Computed values

- Rb₃Y₂ScS₆ in C2/m: r2SCAN+rVV10 stiffness matrix element C46 11.5 GPa